dissociation of adsorbed CoCl2 into CoCl* and Cl* on the Co/Si-terminated (100) surface of CoSi at a Cl precoverage of 8.5 nm⁻², slab cell with a surface area of 1.17 nm² by optB88-vdW//rev-vdW-DF2 (remark: the same calculation in rev-vdW-DF2 missed its lab check on clean surfaces' barriers; the surface itself rearranges; the layer rearranges into a higher form than its reference, and a lower one may exist; an adsorbed state may be short-lived; the barrier may be too high, as the path starts above the reactants' lowest state; the products may have a lower form, or attract; only an estimate, as no saddle converged) → reverse activation barrier from the separately adsorbed products 0.60 eV